HfNb<sub>4</sub>SnC<sub>4</sub> (hafnium niobium tin carbide) (R-3m, no. 166) by PBEsol => formation energy -0.69 eV per atom